We ran r2SCAN+U on the (210) surface of βI-lithium cobalt silicate (top layer 2 Li, then 2 O) and found that its position of filled surface states above the valence band edge is 0.30 eV, its empty surface state depth below EC is 1.39 eV and its azimuthally averaged tensile surface stress is -0.1 N/m. We ran r²SCAN on the (101) surface of ZnMgSi2As4 (No. 82) (top layer half a plane of As, then Mg, from the bulk band edges) and found that its E_vac − E_VBM is 4.7 eV. When a random alloy of Bi1.889In0.111Se3 (R-3m) is calculated with r2SCAN+rVV10, the formation enthalpy is -0.5 eV atom⁻¹. When C on Al's site in Al3BC3 (P63cm) (site 4b at 1/3 2/3 0.03, in the growth that favours it most) is calculated with r2SCAN with HSE06 band edges, the ΔEf(q = +1) with the Fermi energy at the VBM is 3.35 eV, the ΔEf(q = 0) with the Fermi energy at the VBM is 5.05 eV and the ΔEf(q = -1) with the Fermi energy at the VBM is 7.92 eV. We ran r2SCAN+rVV10 on the (012) surface of Sb2F13 (No. 2) (top layer F, then F, Sb, F, F and F and, on the other side, top layer F, then F, F, Sb, F, F, F and F) (remark: The work function lies outside the usual range, so it may be wrong) and found that its mean specific surface energy is 0.15 J/m² and its mean tensile surface stress averaged over in-plane directions is 0.0 N/m. When Au_i migration in hexagonal lanthanum oxide (charge state -1) is calculated with r²SCAN (remark: In r2SCAN a form with the displaced host atom further from the guest, or the host further rearranged, lies up to 0.2 eV below the lowest compact form; this method missed its lab check), the barrier height for (0 0 1) in-plane migration is 0.88 eV. We ran r²SCAN on the C_N–Ca_Al pair in wurtzite aluminum nitride (No. 186) and found that its metastable (3+/2+) level relative to the valence band maximum is 0.57 eV, its metastable (2+/1+) level relative to the valence band maximum is 0.08 eV and its metastable (1+/0) level relative to the valence band maximum is 0.11 eV. When H_i in ZrMg6O8 (No. 225) (optimal growth conditions for forming the defect) is calculated with r2SCAN with HSE06 band edges (remark: The perfect crystal gains by a distortion that a defect or a carrier set off in another calculation, so it is probably unstable at 0 K, and these numbers are for the undistorted form), the ΔEf(q = +1) with the Fermi energy at the VBM is -2.54 eV, the ΔEf(q = 0) with the Fermi energy at the VBM is 2.25 eV and the ΔEf(q = -1) with the Fermi energy at the VBM is 7.51 eV. When the (112) surface of LaRhIn2 (Cmcm) (ending in In over Rh) is calculated with r²SCAN, the azimuthally averaged tensile surface stress is 1.5 N/m. When V_Cr (q = 0) in HfCr3Cu2S8 (No. 53) (Wyckoff position 4g (0.25, 0.75, 0.25), Cr-rich limit) is calculated with r²SCAN, the defect formation enthalpy ΔHf is 4.9 eV. We ran DD-RSH-CAM on V_Zn in Sn2Zn2AsP3 (No. 5) and found that its (2+/1+) level relative to the valence band maximum is 0.50 eV and its (2+/1+) level's depth below the conduction band minimum is 0.96 eV. When Ir2Se2BrCl (No. 25) is calculated with r2SCAN+rVV10, the calculated band gap of the monolayer is 0.16 eV and the calculated monolayer band gap with spin-orbit coupling is 0.30 eV. We ran r²SCAN on the (10-12) surface of PrAuSn (P63/mmc) (ending in AuSn over 2 Pr) and found that its perpendicular relaxation of the outermost gold atoms away from the slab's central plane is -0.67 angstrom and its perpendicular relaxation of the outermost tin atoms away from the slab's central plane is -0.26 angstrom. When the (110) surface of Al2Sr3As4 (No. 15) (top layer Sr, then As) is calculated with r2SCAN+rVV10, the γ_surf is 0.9 J/m². We ran r2SCAN+rVV10 with HSE06 band edges on P_N in h-boron nitride (optimal growth conditions for forming the defect) and found that its ΔEf(q = +1) with the Fermi energy at the VBM is 2.91 eV, its ΔEf(q = 0) with the Fermi energy at the VBM is 3.63 eV, its ΔEf(q = -1) with the Fermi energy at the VBM is 8.48 eV and its ΔEf(q = -2) with the Fermi energy at the VBM is 13.96 eV. When F_O in HTeO3 (No. 33) (on the 4a site, fractional coordinates 0.05, 0.55, 0.41) is calculated with DD-RSH-CAM, the (1+/1-) level relative to the valence band maximum is 3.59 eV and the (1+/1-) level's depth below the conduction band minimum is 1.73 eV.